{"compound": "IrNiSi2", "space_group": "Pmn2_1, No. 31", "method": "r2SCAN+rVV10", "DOS within ~0.2 eV of E_F [states/eV per atom]": 0.156}